{"formula": "single Ag_Si defect 1.9 Å beneath the Si-terminated NbSi₂(10-12) surface", "xc": "r2SCAN+rVV10 on rescaled rev-vdW-DF2 geometries", "remark": "the same calculation in rev-vdW-DF2 missed its lab check on pure metals", "substitutional formation energy E_form (Ag supplied by solid silver, Si removed to solid silicon) [eV]": 2.65, "ΔE_seg (this site minus the equivalent site at 4.1 Å depth) [eV]": 0.04}
{"formula": "amorphous indium gallium zinc oxide with an atomic ratio of In:Ga:Zn = 2:1:1", "case": "Zn atom (bonded to 4 O and 1 H; to 4 O without the defect; 1.87 Å from the defect) at interstitial H (charge -1; as H on metal; nearest metals In at 1.8 Å, Zn at 1.9 Å, Zn at 1.9 Å, Zn at 2.3 Å and Ga at 3.2 Å)", "xc": "LAK on r2SCAN geometries", "remark": "such values missed their lab check; a learned potential made the glass; usually not the lowest form at this charge", "⁶⁷Zn NMR quadrupolar coupling parameter C_Q [MHz]": 21.7}
{"formula": "elementary step cyclo[CCCH₂CH₂CCHCH₂CH]* + O* -> cyclo[CCCH₂CH₂CCCH₂CH]* + OH* on the Rh(211) surface", "xc": "RPBE//rev-vdW-DF2", "ΔE‡ from the separately adsorbed reactants [eV]": 1.62}
{"formula": "OH-functionalized Si(100)-(2×1) with one OH/H pair on each dimer, identically oriented throughout the row", "case": "reaction O-H* + MgCp2 → O-Mg(C5H5)* + CpH (first ligand exchange), periodic cell with a 1.18 nm² cross section", "xc": "HSE06-D3(BJ)//r2SCAN+rVV10 with a ωB97M-V cluster correction", "remark": "not checked against measurements; a ligand has slipped in that state", "adsorption energy E_ads of the reactant (negative = exothermic) [eV]": -0.75}
{"formula": "wurtzite AlN", "sg": "P63mc", "case": "B on Al's site next to interstitial H, charge -1, atom: Al with 1 H at 1.83 Å, 4 N at 1.90 to 1.92 Å and 1 B at 2.47 Å, 1.8 Å from the defect", "xc": "r2SCAN ΔSCF", "remark": "such values missed their lab check, which had only other elements", "Al 2p core-level shift (CLS) referenced to the ideal bulk crystal [eV]": -0.42, "Al 2p initial-state CLS vs. defect-free bulk [eV]": -0.36, "final-state relaxation contribution to the Al 2p BE shift from the perfect-lattice value [eV]": -0.06}
{"formula": "o-phase Hf₀.₅Zr₀.₅O₂(100) on an amorphous SiO₂ layer", "case": "Hf atom (bonded to 7 O at 2.04 to 2.23 Å; 6.2 Å from the defect's centre; 4.0 Å into the orthorhombic Hf0.5Zr0.5O2 from the interface) at interstitial H (charge +1; 2.2 Å into the orthorhombic Hf0.5Zr0.5O2 from the interface) in a stack", "xc": "PBEsol ΔSCF on HSE06 geometries", "remark": "atoms' shifts narrowly missed their lab check; one small model of the interface; the alloy is an ordered stand-in; the frozen core made Hf's shifts 21% too large in test molecules", "Hf 4f core-level shift relative to the same atom in the defect-free structure [eV]": 0.10, "Hf 4f core-level shift in the initial-state approximation, with respect to the same atom in the absence of the defect [eV]": 0.11, "final-state contribution to the Hf 4f core-level shift relative to the same atom without the defect [eV]": -0.01}
{"formula": "monoclinic (P21/c) Hf0.5Zr0.5O2 with Ni on 9.38% of the cation sites and compensating vacancies on 4.69% of the O sites", "case": "stress-free, one quasi-random Zr15Hf14Ni3O61 cell", "xc": "r2SCAN+rVV10", "mean net Bader charge of Ni [e]": 1.30, "mean net Bader charge of Hf [e]": 2.71, "mean net Bader charge of Zr [e]": 2.67, "mean net Bader charge of O [e]": -1.34}
{"formula": "zinc blende GaP", "case": "substitutional W impurity at the Ga site (W_Ga), minimum-energy configuration at every charge state", "xc": "r²SCAN", "remark": "not checked against measurements", "relaxation volume in charge state -1 with the Fermi level at the valence band maximum [Å^3]": 1.2, "V_rel (q = -1, EF = CBM) [Å^3]": 4.3, "∂E^f/∂ε_biax, (001) plane, tensile ε > 0, q = -1, EF = VBM [meV/%]": -8, "rate of change of formation energy with axial tensile strain, stress applied along [110] only, charge -1, electron chemical potential at the valence band maximum [meV/%]": -4}